Q: What does PBE0-D3(BJ) give for the gas-phase reaction PH2Br → PH2 + Br?
A: The P-Br bond distance to the departing ligand in the reactant complex is 2.231 Å, the summed Wiberg-Mayer bond order to the departing ligand is 0.97, the reciprocal of the compliance constant of the bond that breaks is 220 N/m, the q_Bader(leaving ligand) in the reactant is -0.40 e and the De (frozen fragment geometries) is 291 kJ/mol.